Simulation summary

InGa3AsSb3 (Pmm2), neutral Sb vacancy (V_Sb) (site 2 of 3), 32-site supercell, all Δμ = 0 relative to the elemental phases
functional: PET-OMat-S (machine-learned potential)
remark: doubtful
defect formation enthalpy ΔH_f: 1.80 eV

Co3Cu2Al2 (R3m), (11-20) surface, 6.5 Å film
functional: r2SCAN
work function: 4.36 eV